Computed values

formula, symmetry, system, method, result
Cs2ZrAs2O6, P-3m1, -, r²SCAN shifted to the HSE06 gap, long-wavelength index of refraction 1.87; high-frequency relative permittivity 3.50; refractive index at 589 nm 1.91; Δn (long-wavelength limit) 0.093; double refraction for 589 nm light 0.106; Abbe coefficient 32
ZrPt2Cu, Pmmn, -, r²SCAN, electronic DOS at the Fermi energy 0.35 per eV per atom
Li8NpSe6, R-3, -, r²SCAN, electron effective mass m* 9.70 m0
AgIrTe4, P2/m, 193Ir nuclear gamma resonance (NGR) spectrum, r²SCAN+rVV10, chemical isomer shift of Ir relative to iridium metal -0.72 mm/s
Cs2KZn2F7, I4/mmm, -, r²SCAN, electron effective mass in the ab plane 0.48 m0; electron effective mass along c 0.50 m0
Na3LiPu3S8, R-3m, -, r²SCAN, electron effective mass m* 23.00 m0
ordered Ta0.4Nb0.6, Fmmm, -, r²SCAN, DOS at E_F with SOC 1.35 per eV per atom; cohesive energy E_c including the spin-orbit interaction 6.82 eV atom⁻¹
RbBiTeSe, R3m, -, r²SCAN+rVV10, electron effective mass m* 0.19 m0